Simulation summary

Crystal  Space group  Functional  Remark  Result
Gd7Rh17 (2 1 0)  P-43m, No. 215  r²SCAN  -  surface formation energy 1.88 J m⁻²
NaLiAl3SbTe4  P1, No. 1  HSE06  -  calculated bandgap 2.65 eV
AlGe14As  R3m, No. 160  r²SCAN  -  E_form -0.01 eV atom⁻¹
NaLaCO4  Pnma  r²SCAN+rVV10  -  E_form -2.48 eV atom⁻¹
Rb2K2PdTe2Cl2  Cmmm  r²SCAN+rVV10  -  magnetic moment per atom 0.00 μ_B/atom
MgNb2CO2  P-3m1, No. 164  r²SCAN  -  E_form -1.84 eV atom⁻¹
Sr16Ag2Zr3Ti11O48  P1  r²SCANh  -  E_form -3.19 eV atom⁻¹
Rh4Pd4Zn6Te  P4mm, No. 99  r²SCAN  -  mass density 10.21 g/cm3; E_compound − E_competing phases 53 meV per atom; cohesion energy 3.75 eV atom⁻¹; density of states at the Fermi level 0.26 per eV per atom
Y4AuTa11O36  P-1, No. 2  r²SCANh  -  calculated band-gap energy (incl. SOC) 2.39 eV; mass density 8.13 g/cm3; E_compound − E_competing phases 46 meV per atom
Bi2MgTe4  C2/m, No. 12  r²SCAN+rVV10  -  rigidity modulus 18 GPa; Young's modulus 47 GPa
Cu2HgSiSeS3 (0 0 1)  Cm, No. 8  r²SCAN  may be polar  surface formation energy 0.86 J m⁻²
La2Hg5Ga3  Cmmm  r²SCAN  -  atomic volume 24.6 Å³ per atom